DFT results

## Rh_Pd point defect in a free-standing Cairo-pentagonal PdS2 monolayer
r2SCAN+rVV10 results
remark: such values missed their lab check
donor level (+1/0) above E_v: -0.43 eV
donor level (+1/0) below E_c: 1.87 eV
charge-state transition energy E(+1/0) on the absolute vacuum scale: -6.18 eV
acceptor level (0/-1) above E_v: 1.15 eV
acceptor level (0/-1) below E_c: 0.29 eV
charge-state transition energy E(0/-1) on the absolute vacuum scale: -4.60 eV

## MgO (Fm-3m, cubic), S-on-O substitution (S_O), net magnetization 0 μB (q = +4), 1 μB (q = +3)
DFT (r2SCAN) results
remark: one charge is never the lowest (negative U); the spin is unsure; an unsure charge correction; one charge would lose its carrier to a band; this method missed its lab check
transition level (+4/+3) above E_v: -0.26 eV
transition level (+4/+3) below E_c: 5.95 eV

## alpha-Ga2O3 (R-3c), P on O's site
G0W0 from r2SCAN + r2SCAN relaxation energies results
remark: the host's gap may be too narrow; not converged with the cell's size; not checked against measurements
transition level (+3/+1) above E_v: 3.12 eV
transition level (+1/-1) above E_v: 3.59 eV

## Si2N2O (Cmc21), O on N's site, in its lowest form at each charge
hybrid DFT (HSE06) results
remark: not checked against measurements
transition level (+1/-1) above E_v: 4.53 eV
dε(+1/-1)/dP, referenced to the VBM: 19 meV/GPa
pressure derivative of the (+1/-1) level depth below the conduction-band minimum: 39 meV/GPa

## B4 ZnO, interstitial Pd (Pd_i)
G0W0 from r2SCAN + r2SCAN relaxation energies results
remark: a lower state may be missing; less sure for a partly filled d or f shell; the host's gap may be too narrow; not converged with the cell's size; not checked against measurements
donor level (+1/0) above E_v: 2.06 eV

## cuprite Cu2O, H–Cl defect pair (H_i–Cl_O), most favourable atomic arrangement for each defect charge
DD-r2SCAN results
remark: not checked against measurements
donor level (+1/0) above E_v: 0.26 eV
dε(+1/0)/dP, referenced to the VBM: -1 meV/GPa
pressure derivative of the (+1/0) level depth below the conduction-band minimum: 21 meV/GPa

## bixbyite Y2O3, interstitial Zn (Zn_i)
hybrid DFT (HSE06) results
remark: a lower state may be missing; the host's gap may be too narrow; this method missed its lab check
transition level (+2/0) above E_v: 4.34 eV
transition level (+2/0) below E_c: 1.31 eV

## Al on W's site in free-standing monolayer 2H-WS2
dielectric-dependent range-separated hybrid r2SCAN results
remark: such values missed their lab check
donor level (+1/0) above E_v: 0.37 eV
donor level (+1/0) below E_c: 2.55 eV
charge-state transition energy E(+1/0) on the absolute vacuum scale: -6.06 eV
acceptor level (0/-1) above E_v: 1.56 eV
acceptor level (0/-1) below E_c: 1.37 eV
charge-state transition energy E(0/-1) on the absolute vacuum scale: -4.87 eV

## yttrium aluminum garnet (Al5Y3O12), As-on-O substitution (As_O)
hybrid DFT (HSE06) results
remark: an unsure finite-size correction; the host's gap may be too narrow; not checked against measurements
transition level (+5/+3) above E_v: 2.29 eV
transition level (+5/+3) below E_c: 4.01 eV

## diamond cubic Si, Zn–Pt defect pair (Zn_Si–Pt_Si), net magnetization 0 μB (q = 0), 1 μB (q = -1)
hybrid DFT (HSE06) results
acceptor level (0/-1) above E_v: 0.93 eV
acceptor level (0/-1) below E_c: 0.21 eV

## alpha-SnO, P-on-O substitution (P_O)
HSE06 + a hydrogenic model with r2SCAN's band mass results
remark: an unsure finite-size correction; this method missed its lab check
acceptor level (0/-1) above E_v: 0.11 eV
acceptor level (0/-1) below E_c: 0.23 eV

## wurtzite GaN (P63mc), vacancy of N next to interstitial H, net spin 1 μB at charge +1 and 0 μB at charge 0
DFT (r2SCAN) results
remark: one charge is never the lowest (negative U); this method missed its lab check
donor level (+1/0) above E_v: 1.50 eV
donor level (+1/0) below E_c: 0.87 eV

## ordered Hf0.5Zr0.5O2 (P2_1, monoclinic), interstitial Al (Al_i), ordered phase of the alloy
hybrid DFT (HSE06) results
remark: a lower state may be missing; a charge may not be stable; the host's gap may be too narrow; this method missed its lab check
triple donor level (+3/+2) above E_v: 4.50 eV
triple donor level (+3/+2) below E_c: 1.25 eV
double donor level (+2/+1) above E_v: 4.65 eV
double donor level (+2/+1) below E_c: 1.10 eV
donor level (+1/0) above E_v: 4.82 eV
donor level (+1/0) below E_c: 0.93 eV

## 4H-SiC, Be-on-C substitution (Be_C), at a cubic (k) C lattice site, total spin moment 0 μB in the +4 charge state and 1 μB in the +3 charge state
DD-r2SCAN results
remark: it has rearranged away from the named sites; an unsure charge correction
transition level (+4/+3) above E_v: 0.81 eV
transition level (+4/+3) below E_c: 2.69 eV

## wurtzite AlN (P6_3mc, hexagonal), interstitial B (B_i)
G0W0 from r2SCAN + r2SCAN relaxation energies results
remark: a lower state may be missing; the host's gap may be too narrow; not converged with the cell's size; not checked against measurements
double donor level (+2/+1) above E_v: 2.60 eV
donor level (+1/0) above E_v: 4.39 eV

## monoclinic ZrO2 (P21/c), interstitial Al
r2SCAN with HSE06 band edges + a polaron self-interaction correction results
remark: a lower state may be missing; a charge may not be stable; the host's gap may be too narrow
triple donor level (+3/+2) above E_v: 4.19 eV
triple donor level (+3/+2) below E_c: 1.02 eV

## tetragonal TiBaO3, Mg-on-Ti substitution (Mg_Ti)
hybrid DFT (HSE06) results
remark: the perfect host is probably unstable at 0 K; the host's gap is unsure
transition level (+1/-2) above E_v: 0.48 eV
transition level (+1/-2) below E_c: 2.88 eV

## baddeleyite-type HfO2, As-on-Hf substitution (As_Hf), net magnetization 0 μB (q = +1), 1 μB (q = 0)
DFT (r2SCAN) results
remark: one charge is never the lowest (negative U); this method missed its lab check
donor level (+1/0) above E_v: 1.91 eV
donor level (+1/0) below E_c: 2.68 eV

## zinc-blende Ge0.5Si0.5 (F-43m, cubic), Gd-on-Si substitution (Gd_Si)
hybrid DFT (HSE06) results
remark: not converged with the cell's size; a charge may not be stable; not checked against measurements; 4f levels left out
donor level (+1/0) above E_v: 0.34 eV
donor level (+1/0) below E_c: 0.75 eV
acceptor level (0/-1) above E_v: 0.42 eV
acceptor level (0/-1) below E_c: 0.68 eV

## S divacancy (both sites in one atomic plane) in a puckered SnS monolayer in vacuum
dielectric-dependent range-separated hybrid r2SCAN results
remark: an unsure charge correction; such values missed their lab check
double acceptor level (-1/-2) above E_v: 2.17 eV
double acceptor level (-1/-2) below E_c: 0.91 eV
charge-state transition energy E(-1/-2) on the absolute vacuum scale: -3.50 eV

## wurtzite BeO (P6_3mc, hexagonal), C-on-Be substitution (C_Be)
hybrid DFT (HSE06) results
remark: the host's gap may be too narrow
transition level (-3/-4) above E_v: 7.88 eV
transition level (-3/-4) below E_c: 1.69 eV

## added Mo atom in a-TiO2, averaged over the lowest-energy site in each cell
PBEsol on r2SCAN geometries results
remark: not checked against measurements; a learned potential made the glass; charge or spin leaves the guest in some cells; an electronic state is unsure
transition level (+5/+4) above E_v: 2.09 eV

## O-site N dopant in amorphous InGaZnO (In/Ga/Zn = 1/2/1), O site originally coordinated by Ga (1.84 Å), Zn (1.92 Å) and In (2.10 Å)
hybrid DFT (HSE06) results
remark: a learned potential made the glass; not checked against measurements, and a related check on crystals missed; one site in one model; includes a lasting rearrangement of the glass
transition level (+1/-1) above E_v: 1.72 eV

## added Cu atom in a-SrTiO3, averaged over the lowest-energy site in each cell
DFT (r2SCAN) results
remark: not checked against measurements; a learned potential made the glass
double donor level (+2/+1) above E_v: 1.46 eV

## Se-substitutional F in freestanding ML InSe
r2SCAN+rVV10+SOC results
remark: such values missed their lab check
donor level (+1/0) above E_v: 1.28 eV
donor level (+1/0) below E_c: 0.76 eV
charge-state transition energy E(+1/0) on the absolute vacuum scale: -4.96 eV
acceptor level (0/-1) above E_v: 1.59 eV
acceptor level (0/-1) below E_c: 0.46 eV
charge-state transition energy E(0/-1) on the absolute vacuum scale: -4.65 eV

## beta-Si3N4, vacancy–vacancy defect pair (V_Si–V_N), N site with 3 Si ligands, mean bond length 1.74 Å, net spin moment 1 μB when the charge is 0 and 0 μB when it is -1, metastable geometry at charge 0
DD-r2SCAN results
acceptor level (0/-1) above E_v: 1.82 eV
acceptor level (0/-1) below E_c: 5.13 eV

## single Hf atom adsorbed on a suspended 2H-WSe2 monolayer
rev-vdW-DF2 results
remark: such values missed their lab check
double donor level (+2/+1) above E_v: -0.64 eV
double donor level (+2/+1) below E_c: 2.24 eV
charge-state transition energy E(+2/+1) on the absolute vacuum scale: -5.96 eV

## α-quartz SiO2 (P3_221, trigonal), P-on-Si substitution (P_Si), M_tot = 1 μ_B at q = 0, M_tot = 0 μ_B at q = -1, metastable state at q = -1
DD-r2SCAN results
remark: one charge is never the lowest (negative U)
acceptor level (0/-1) above E_v: 7.62 eV
acceptor level (0/-1) below E_c: 2.97 eV

## O-site N dopant in amorphous InGaZnO (In/Ga/Zn = 4/2/3), where the host O had one 1.90 Å bond to Zn and two bonds to In of 2.05 and 2.19 Å
DFT (r2SCAN) results
remark: a learned potential made the glass; not checked against measurements, and a related check on crystals missed; one site in one model; may include the glass's own relaxation
transition level (+1/-1) above E_v: 0.81 eV

## single O adatom on a freestanding 1T-SnS2 monolayer
rev-vdW-DF2 results
remark: the same atoms are lower as another defect; one charge is never the lowest in HSE06 (negative U); such values missed their lab check
double donor level (+2/+1) above E_v: -0.15 eV
double donor level (+2/+1) below E_c: 1.64 eV
charge-state transition energy E(+2/+1) on the absolute vacuum scale: -7.10 eV
donor level (+1/0) above E_v: -0.08 eV
donor level (+1/0) below E_c: 1.56 eV
charge-state transition energy E(+1/0) on the absolute vacuum scale: -7.02 eV

## vacancy of Sb in free-standing monolayer antimonene (buckled honeycomb)
rev-vdW-DF2 results
remark: such values missed their lab check
acceptor level (0/-1) above E_v: 1.12 eV
acceptor level (0/-1) below E_c: 0.10 eV
charge-state transition energy E(0/-1) on the absolute vacuum scale: -3.83 eV

## zinc-blende GaSb, B-on-Sb substitution (B_Sb)
r2SCAN+rVV10 with HSE06 band edges + a hydrogenic model with r2SCAN's band mass results
remark: an unsure finite-size correction; spin-orbit coupling matters here, and is left out
acceptor level (0/-1) above E_v: 0.02 eV
acceptor level (0/-1) below E_c: 0.86 eV
double acceptor level (-1/-2) above E_v: 0.06 eV
double acceptor level (-1/-2) below E_c: 0.81 eV